DFT results

trigonal ZnRa<sub>2</sub>F<sub>6</sub> [P-3m1]
functional: mBEEF
CBM effective mass: 0.43 m0